At the r²SCAN level, HfNi3 (110) [Pm-3m] (NSP calculation) shows a work function Φ of 4.31 eV.
According to r²SCAN, the (11-2) surface of Ta2W3Si10 [C2/m] has a work function Φ of 5.05 eV.
At the PBEsol level, Os4AlSi3 (001) [P4/mmm] shows a work function Φ of 4.56 eV.
According to r²SCAN, VWSi4N8 (100) [Pmma] has a work function Φ of 5.55 eV.
At the r²SCAN level, ScMoC2 (10-10) [P6_3/mmc] shows a work function Φ of 3.58 eV.
According to r²SCAN, YNiAlSi (111) [Cmcm] (NSP calculation) has a work function Φ of 4.04 eV.
At the r²SCAN level, ScTi4C4O (001) [I4/m] shows a work function Φ of 3.80 eV.
According to PBEsol, NiBeSi (010) [Pnma] (NSP calculation) has a work function Φ of 4.78 eV.
According to r²SCAN, LiInPb2 (212) [P4/mmm] has a work function Φ of 3.83 eV.
At the r²SCAN level, YCoC (100) [P4/mmm] shows a work function Φ of 3.60 eV.
According to PBEsol, SrPd2Al2 (103) [I4/mmm] has a work function Φ of 3.73 eV.
According to r²SCAN, α-RuP4 (111) [P2_1/c] has a work function Φ of 5.15 eV.
At the r²SCAN level, Pt5Si3 (100) [Pbam] shows a work function Φ of 4.94 eV.
According to r²SCAN, KC6 (0001) [P6/mmm] has a work function Φ of 2.49 eV.
At the r²SCAN level, NiCuBe2 (331) [Fm-3m] (NSP calculation) shows a work function Φ of 4.79 eV.
According to r²SCAN, CoNi2Pt (111) [P4/mmm] has a work function Φ of 4.94 eV.
According to r²SCAN, Re4Al3 (14-50) [R-3] has a work function Φ of 4.69 eV.
According to r²SCAN, TaPdPt2 (001) [Pmmn] has a work function Φ of 5.12 eV.
According to r²SCAN, HfNb4Mo (12-32) [P-3m1] has a work function Φ of 3.66 eV.
According to r2SCAN+rVV10, Cu3Au2 (105) [I4/mmm] has a work function Φ of 4.91 eV.
At the r²SCAN level, Gd3ZnO (110) [Pm-3m] shows a work function Φ of 2.75 eV.
At the r²SCAN level, CoPtSi (112) [Pnma] shows a work function Φ of 4.83 eV.
At the r²SCAN level, the (021) surface of HfZrN [Cmmm] shows a work function Φ of 3.92 eV.
According to r²SCAN, NdNi2Sb2 (105) [I4/mmm] (NSP calculation) has a work function Φ of 3.55 eV.